At the LDA on r2SCAN geometries level, slip by [010] on (001) in Ag3Sn (Pmmn) (between atomic planes 1.70 Å apart, axes b < c < a) (remark: not checked against measurements) shows an unstable SFE with out-of-plane relaxation only of 912 mJ/m².
According to r2SCAN meta-GGA, a Ga atom (bonded to 4 O; 3.64 Å from the defect) at an O vacancy holding one H (charge -1; as H on metal; the missing O was bonded to 1 Ga and 3 Zn; nearest metals Ga at 1.7 Å, Zn at 2.0 Å, Zn at 2.7 Å, Zn at 3.1 Å and Zn at 3.2 Å) in amorphous In-Ga-Zn oxide (In:Ga:Zn = 1:3:6) (remark: not checked against measurements; a learned potential made the glass; it may ionize in a larger cell; metals trap two of the electrons, and in HSE06 such forms are almost never as stable as charge +1; without the cell's charged background, about 0.2 eV higher per unit of positive charge; with the core hole its sign may differ) has a ΔEB(Ga 1s, initial state) with respect to the pristine-film Ga average of 0.27 eV and a change in the atom's initial-state Ga 1s binding energy on introducing the defect of 0.10 eV.